The V(C)-N(C) associate in 4H-SiC (4H polytype, charge 0, spin 1/2, on the hexagonal site of C and the quasi-cubic site of C, about Cs symmetry, nucleus: C with 4 Si at 1.87 to 1.90 Å, 1.88 Å from the atom with the most spin, mean of 2 alike) was studied in DD-PBE0 on HSE06 geometries, where its ¹³C isotropic hyperfine parameter a_iso equals 21.1 MHz, its dipolar ¹³C hyperfine coupling constant T (A∥ = a_iso + 2T) equals 7.30 MHz and its Voronoi spin population of the atom equals 0.067 electrons.